Simulation summary

| compound | space group | theory | remark | result | experiment |
|---|---|---|---|---|---|
| FeZrF7 | P2_1 | r2SCAN+U+rVV10 | - | largest atomic magnetic moment 4.08 μ_B; saturation magnetization 0.00 T; energy of the lowest non-ferromagnetic order relative to the ferromagnetic state -1 meV per magnetic atom | - |
| FeMoF6 | Imma | r2SCAN+U | the magnetic order is undecided | net spin moment 0.2 Bohr magnetons per atom | - |
| calcium dichloride | Fm-3m | r2SCAN | - | electron effective mass in the lightest direction 0.83 mₑ; maximum directional electron effective mass 0.83 mₑ; CB to CB+1 separation ΔE at the CBM k-point 1.45 eV; minimum CB to CB+1 separation ΔE_min around the CBM 1.26 eV; absolute CBM offset between spin channels 0.00 eV; hole effective mass in the lightest direction 1.00 mₑ | - |
| manganous oxide | I-4m2 | r2SCAN+U | - | volumetric mass density 4.46 g cm⁻³; energy relative to competing phases -56 meV per atom | MnO (Fm-3m): density 5.37 g/cm³ (296 K) |